First-principles data

Formula	Case	Method	Remark	Result
c-indium sesquioxide	Fe_In, charge +1, spin 2, on the In site with 6 O at a mean 2.19 Å, about C2 symmetry, nucleus: O with 3 In at 2.14 to 2.22 Å and 1 Fe at 2.15 Å, 2.15 Å from the atom with the most spin, mean of 2 alike	PBEsol on HSE06 geometries	-	isotropic part of the ¹⁷O hyperfine tensor -15.1 MHz; anisotropic part b of the ¹⁷O hyperfine interaction (A∥ = a_iso + 2b) -4.87 MHz; ¹⁷O nuclear quadrupole coupling e²Qq/h 2.03 MHz; ∫(ρ↑ − ρ↓) dV over the atom's Voronoi cell 0.153 electrons
dried a-SiO₂ slab with a free OH coverage of 1.4 nm⁻² and strained Si exposed at the surface	N atom (bonded to C and N) of intact adsorbed 1,2,4-triazole, θ = 0.69 nm⁻²	HSE06 ΔSCF on r2SCAN+rVV10 geometries	not checked against measurements; one small patch, and a learned potential made the glass; the surface is metastable, as it has a lower form; less sure, as electrons probably drifted into a level that the hole pulls down	core-level N 1s binding-energy shift (relative to N bonded to C and N in gaseous triazole) 1.49 eV